Simulation summary

1. In2CO (P-6m2): LDA mean density of states in a window of roughly ±0.2 eV centred on EF 0.130 states/eV per atom
2. S8 Sn3 Zr1 (R-3m, #166), P substituting for S (P_S) (next to 3 Sn), on 1 of 16 sublattice sites: SevenNet-0 (machine-learned potential) substitution energy E_sub 1.10 eV
3. Ruddlesden–Popper Cs2CdCl4 (I4/mmm), (100) surface, 10.8 Å film: HSE06 ionization potential 6.82 eV
4. Ge1 S1 Se1, sheet: HSE03 (remark: doubtful) electron affinity 5.48 eV
5. Cd5 Mg1 S3 Te3 (Pm, #6), Al substituting for Cd (Al_Cd) (site 4 of 5), x_Al = 20%: PBE cell length a 7.549 Å, cell length b 4.517 Å, c 10.67 Å, ⟨dNN⟩ (dopant site, 4-fold coordination) 2.608 Å, relative change in volume per atom 0.079 %
6. Ag1 Al2 Cu1 (P2/m, #10), biaxially strained by +2.4% in the ordered crystal's own (001) plane: PBE+D3(BJ) mean density of states in a window of roughly ±0.4 eV centred on EF 0.321 states/eV per atom
7. Au1 Ca4 In1 N2 (Amm2, #38): PBEsol D_calc 5.097 g cm⁻³, avg. NN distance rNN 2.464 Å, cell length a 4.923 Å, cell length b 3.480 Å, c 19.02 Å, mean interatomic distance between gold and its 13 nearest neighbouring atoms 3.390 Å
8. (111)-oriented Au1 Bi2 surface (Fm-3m, #225), film thickness 4.1 Å: PBE surface energy γ 0.34 J m⁻²